First-principles data

With r2SCAN+rVV10, we obtain for initially unpassivated rhodium (111) surface with fluorine adsorbed to an areal density of 4.0 atoms/nm² (0.75 nm² cell) (remark: r2SCAN+rVV10's magnetism here may be an artefact) a number of broken back bonds in the cell of 0.
With r2SCAN+rVV10, we obtain for initially bare GaAs(110), after adsorbing 11.8 H per nm² (1.35 nm² cell) (remark: a rebuilt layer, which a real surface needn't reach) a number of broken back bonds in the cell of 2.